Compound & Symmetry & System & Functional & Magnetic moment per atom [μB per atom] & measured \\
\hline
TaNbMn2Ni4 & P4/mmm & 1:1 superlattice & MS-B86bl & 0.67 & - \\
Fe3Ge & Pm-3n & - & hybrid DFT (HSE06) & 2.11 & Fe3Ge (hexagonal D0_19 (ε), P63/mmc): saturation moment per atom = 1.65 μB (0 K) \\
RhNi3 & I4/mmm & - & DFT (r2SCAN) & 0.80 & - \\
Ti2AgAu & P2/m & 2 + 2 superlattice & DFT-PBEsol & 0.22 & - \\
Ta3Fe2 & I4/mmm & - & DFT (LDA) & 0.60 & - \\
LiSmTeSe & R3m & 1:1 superlattice & PBEsol+SOC & 1.27 & - \\
Ca4Co3Ir3Pb2 & R-3m & 1 + 1 superlattice & BEEF-vdW & 0.27 & - \\
TiWSi2O8 & Pmm2 & 2 + 2 superlattice & MS1 & 0.02 & - \\
L10 NiPt & P4/mmm & - & DFT-PBEsol & 0.50 & NiPt (disordered, Fm-3m): saturation moment per atom = 0.25 μB (disordered, vibrating sample magnetometer) \\
FeCoNi2 & P4/mmm & - & WC & 1.40 & - \\
CoNi3Se4 & P-43m & - & r2SCAN+rVV10 & 0.18 & - \\
MnSeTe & - & 2D sheet, bilayer, parallel stacking, Se over Se & HSE03 & 1.02 & - \\
KGdS2 & R-3m & - & hybrid DFT (HSE06) & 1.75 & - \\
Fe2RuRhPt2 & P4mm & 2 + 2 superlattice & DFT-PBEsol & 0.77 & - \\
KFeO3 & Pm-3m & - & OFR2 & 0.81 & - \\
La2Co2NiPt & Pmma & 1:1 superlattice & DFT-PBEsol & 0.13 & - \\